compound; case; functional; remark; result
bare, unpassivated (110) RuAl; "Cl atom (bonded to Mo, and to 2 Ru of the surface; one of 2 alike) of intact adsorbed MoOCl4, at a coverage of 1.00/nm²"; RPBE ΔSCF on r2SCAN+rVV10 geometries; "its lab check passed, but had no case like this; at best metastable, as a reacted form is lower"; Cl 2p3/2 binding energy (referenced to the Fermi level, calibrated to one measured line) 198.91 eV
bare a-InGaZnO4; Cl atom (bonded to Hf, and to In of the surface) of intact adsorbed HfCl4, at a coverage of 0.86/nm²; HSE06 ΔSCF on r2SCAN+rVV10 geometries; "its lab check passed, but had no case like this; one small patch, and a learned potential made the glass"; BE(Cl 2p3/2) relative to E_vac of the surface prior to adsorption (single-line experimental calibration) 204.90 eV
p(2×1)-O/Mo(110) (0.5 ML, threefold hollow); "Cl atom (bonded to 3 Mo of the surface; one of 2 alike) of reacted Si2Cl6 (split into Cl4Si2 (on O) and 2 × Cl (on Mo)), at a coverage of 0.89/nm²"; r2SCAN ΔSCF on r2SCAN+rVV10 geometries; "its lab check passed, but had no case like this; other products may be lower"; Cl 2p3/2 binding energy (referenced to the Fermi level, calibrated to one measured line) 198.84 eV
amorphous Al2O3 with 7.2 F atoms/nm²; "Cl atom (in BCl2; bonded to B; Cl-B 1.75 Å) of reacted BCl3 (split into BCl2 (on O) and Cl (on Al)), at a coverage of 0.90/nm²"; PBEsol ΔSCF on r2SCAN+rVV10 geometries; "its lab check passed, but had no case like this; one small patch, and a learned potential made the glass; the surface is metastable, as it has a lower form; other products may be lower"; BE(Cl 2p3/2) relative to E_vac of the surface prior to adsorption (single-line experimental calibration) 205.90 eV
clean Si(100)-p(2×2) surface with asymmetric dimers; "Cl atom (bonded to Si of the surface; 1.6 Å above the adsorbate-free surface's top heavy atom) of reacted InCl3 (split into In (on Si) and 3 × Cl (on Si)), at a coverage of 0.85/nm²"; r2SCAN ΔSCF on r2SCAN+rVV10 geometries; "its lab check passed, but had no case like this; other products may be lower"; BE(Cl 2p3/2) relative to E_vac of the surface prior to adsorption (single-line experimental calibration) 203.74 eV
α-cristobalite SiO2(101) with 4.9 single silanols per nm²; "Cl atom (in BClHO; bonded to B) of the adsorbed product of the step O-BCl2* + H2O → O-BCl(OH)* + HCl (earlier: BCl3 binds at O-H and loses Cl as HCl), coverage 0.61 per nm²"; PBEsol ΔSCF on r2SCAN+rVV10 geometries; "its lab check passed, but had no case like this; the product may have lower forms"; BE(Cl 2p3/2) relative to E_vac of the surface prior to adsorption (single-line experimental calibration) 205.75 eV
bare Ru(0001) surface; Cl atom (bonded to 3 Ru of the surface) of reacted AlMe2Cl (split into CH3Al (on Ru), CH3 (on Ru) and Cl (on Ru)), at a coverage of 0.99/nm²; r2SCAN ΔSCF on r2SCAN+rVV10 geometries; "its lab check passed, but had no case like this; other products may be lower"; Cl 2p3/2 binding energy (referenced to the Fermi level, calibrated to one measured line) 198.89 eV
bare Pnma-NiSi(010) (shortest cell edge along b); Cl atom (bonded to Al, and to Si of the surface) of intact adsorbed AlCl3, at a coverage of 0.89/nm²; PBEsol ΔSCF on r2SCAN+rVV10 geometries; "its lab check passed, but had no case like this; the thin slab distorts; the surface is metastable, as it has a lower form"; Cl 2p3/2 binding energy (referenced to the Fermi level, calibrated to one measured line) 199.49 eV
amorphous HfO2 surface with OH at an areal density of 6.7 nm⁻²; "Cl atom (in ClOS; bonded to S; accepting an H bond from O) of reacted SOCl2 (split into ClO2S (with O from the slab, on Hf) and Cl (on Hf)), at a coverage of 0.84/nm²"; r2SCAN ΔSCF on r2SCAN+rVV10 geometries; "its lab check passed, but had no case like this; one small patch, and a learned potential made the glass; other products may be lower"; BE(Cl 2p3/2) relative to E_vac of the surface prior to adsorption (single-line experimental calibration) 202.84 eV
bare Ir(111) surface; Cl atom (bonded to 3 Ir of the surface) of reacted Si2Cl6 (split into Cl2Si (on Ir), Cl3Si (on Ir) and Cl (on Ir)), at a coverage of 0.98/nm²; r2SCAN ΔSCF on r2SCAN+rVV10 geometries; "its lab check passed, but had no case like this; other products may be lower"; Cl 2p3/2 binding energy (referenced to the Fermi level, calibrated to one measured line) 198.70 eV
bare Rh(111) surface; Cl atom (bonded to 3 Rh of the surface) of the adsorbed product of the step HfCl4 → HfCl3* + Cl*, at a coverage of 1.01/nm²; r2SCAN ΔSCF on r2SCAN+rVV10 geometries; "its lab check passed, but had no case like this; the product may have lower forms"; Cl 2p3/2 binding energy (referenced to the Fermi level, calibrated to one measured line) 198.54 eV
bare, unpassivated (110) NiAl; "Cl atom (bonded to Mo, and to Al of the surface; Cl-Mo 2.68 Å, Cl-surface Al 2.25 Å) of intact adsorbed MoOCl4, at a coverage of 1.08/nm²"; r2SCAN ΔSCF on r2SCAN+rVV10 geometries; "its lab check passed, but had no case like this; may be in another magnetic state; at best metastable, as a reacted form is lower"; Cl 2p3/2 binding energy (referenced to the Fermi level, calibrated to one measured line) 198.30 eV
bare Cu(111); "Cl atom (in Cl4Mo; bonded to Mo, and to Cu of the surface; one of 2 alike) of the adsorbed product of the step MoCl5 → MoCl4* + Cl*, coverage 1.14 per nm²"; r2SCAN ΔSCF on r2SCAN+rVV10 geometries; "its lab check passed, but had no case like this; the product may have lower forms"; Cl 2p3/2 binding energy (referenced to the Fermi level, calibrated to one measured line) 198.31 eV
bare, unpassivated (100) TiN; Cl atom (bonded to Si, and to Ti of the surface) of intact adsorbed SiMe3Cl, at a coverage of 0.86/nm²; r2SCAN ΔSCF on r2SCAN+rVV10 geometries; "its lab check passed, but had no case like this; at best metastable, as a reacted form is lower; the hole is probably overscreened in this small cell"; Cl 2p3/2 binding energy (referenced to the Fermi level, calibrated to one measured line) 201.45 eV
gaseous silicon tetrachloride (SiCl4); "Cl atom (bonded to Si; one of 4 alike), isolated molecule"; r2SCAN ΔSCF on r2SCAN+rVV10 geometries; -; "Cl 2p3/2 binding energy (referenced to the vacuum level, calibrated to one measured line) 206.72 eV; ΔBE(Cl 2p3/2) vs. Cl bonded to H in HCl(g) -0.67 eV; initial-state component of the Cl 2p3/2 binding energy shift with respect to Cl bound to H in gaseous HCl 0.42 eV; final-state contribution to the Cl 2p3/2 core-level shift relative to Cl bonded to H in gas-phase HCl -1.09 eV"
beta-Si3N4 (0001) (clean surface); "Cl atom (bonded to Si of the surface; Cl-surface Si 2.05 Å) of the adsorbed product of the step HfCl3* → HfCl2* + Cl* (earlier: HfCl4 dissociates at its bond to Cl), at a coverage of 0.67/nm²"; PBEsol ΔSCF on r2SCAN+rVV10 geometries; "its lab check passed, but had no case like this; the surface is metastable, as it has a lower form; the product may have lower forms"; BE(Cl 2p3/2) relative to E_vac of the surface prior to adsorption (single-line experimental calibration) 204.00 eV
bare W(110) surface; "Cl atom (in ClMoO2; bonded to Mo) of the adsorbed product of the step MoO2Cl2 → MoO2Cl* + Cl*, at a coverage of 0.88/nm²"; PBEsol ΔSCF on r2SCAN+rVV10 geometries; "its lab check passed, but had no case like this; the product may have lower forms"; Cl 2p3/2 binding energy (referenced to the Fermi level, calibrated to one measured line) 198.04 eV
(100)-oriented Si0.5Ge0.5 in the 2×1 dimer reconstruction with one chemisorbed H at every dimer atom; "Cl atom (bonded to Al; one of 3 alike) of intact adsorbed AlCl3, at a coverage of 0.82/nm²"; r2SCAN ΔSCF on r2SCAN+rVV10 geometries; "its lab check passed, but had no case like this; one random arrangement of the alloy"; BE(Cl 2p3/2) relative to E_vac of the surface prior to adsorption (single-line experimental calibration) 203.83 eV